DFT results

* NbIr2Rh (P4/mmm), neutral C interstitial, 32-atom cell, from the pure elements: r2SCAN+SOC formation energy 1.71 eV
* SrP2 (P21/c), Sb substituting for P (site 2 of 3), 1 in 24: r2SCAN meta-GGA substitution energy 0.67 eV
* GaGeSb (P-3m1), neutral Ge vacancy, 24-atom cell, from the pure elements: r2SCAN meta-GGA (remark: doubtful: it includes the strain energy of another functional's geometry) formation energy 2.08 eV
* PbHfO3 (P21/m), Sb substituting for Pb, 12.5% Sb: LAK (remark: doubtful) net spin moment of the cell 0.333 μB, largest spin moment on one atom 0.032 μB
* Pd3Te2 (Ibam): r2SCAN meta-GGA lattice constant a 6.560 Å, lattice constant b 10.96 Å, lattice constant c 5.565 Å, density 9.533 g/cm³, mean distance to the nearest neighbour 2.655 Å, shortest distance between two atoms 2.647 Å [measured: Pd3Te2 (Rh3Te2 type, Cmcm): density 9.87 g/cm³ (X-ray density, X-ray diffraction)]
* Cd5HgSe6 (P31m): HSE12 theoretical widest gap near the Fermi level 1.731 eV, theoretical gap between filled and empty levels 1.731 eV
* Mg3PtPd2 (P4/mmm), Li substituting for Pd, 5.56% Li: r2SCAN meta-GGA lattice constant a 3.027 Å, lattice constant c 10.24 Å, mean distance from the doped site to its 12 nearest neighbours 2.863 Å, change in volume per atom 0.413 %
* Sc8FeCu2 (C2/m), neutral Sc interstitial, 33-atom cell: DFT (PBEsol) density of states within about 0.4 eV of the Fermi level 0.883 states/eV per atom
* ZrPt6Ag (P4/mmm), Zn-for-Pt substitution (next to 4 Ag and 8 Pt), 8.33% Zn: HSE06 hybrid DFT density of states within about 0.4 eV of the Fermi level 0.494 states/eV per atom
* Al8PAs3Sb4 (Pm): vdW-DF-cx theoretical widest gap near the Fermi level 0.665 eV, theoretical gap between filled and empty levels 0.665 eV
* BaSr3Ir2O8 (Amm2): r2SCAN meta-GGA formation energy -2.17 eV per atom
* ordered NaBr0.75Cl0.25 (Pm-3m): r2SCAN meta-GGA (remark: doubtful: the differences between the cells may be largely numerical noise or rounding) energy of mixing from NaCl and NaBr in the Fm-3m structure 10.25 meV/atom